crystal; symmetry; case; method; computed band gap [eV]
CdBr2; R-3m; -; r²SCAN+rVV10; 3.45
SrMg4; I4/m; (101) surface, 12.8 Å film; HISS; 0.00
orthorhombic K2LiGaP2; Ibam, no. 72; -; HSE06 hybrid DFT; 2.31
Co2Ni2Cu; P-3m1; (10-10) surface, 4.3 Å film; PBEsol+DMFT; 0.00
YbRu2Si2; -; film, in (100) orientation,, roughly 8 Å in thickness, outermost Ru sites occupied by Co; HSE06 hybrid DFT; 0.00
monoclinic MgZr2(10-11) slab; C2/m, no. 12; 8.2-Å-thick slab; HSE06 hybrid DFT; 0.00
tetragonal LaAg4Al2(100) slab; I4/mmm, no. 139; 10.4-Å-thick slab; HSE06 hybrid DFT; 0.00
Pd2Te; -; film, in (001) orientation,, slab thickness of about 12 Å; HSE06 hybrid DFT; 0.00
rhombohedral WSTe; R3m, no. 160; -; rVV10; 0.26
monoclinic Sc2V3O8(100) slab; C2/m, no. 12; 9.9-Å-thick slab; HSE06 hybrid DFT; 1.50
hexagonal Y2Cu2Te; P-6m2, no. 187; -; DFT-LDA; 0.00
monoclinic CaBiO3(010) slab; P21/c, no. 14; 9.0-Å-thick slab; HSE06 hybrid DFT; 2.03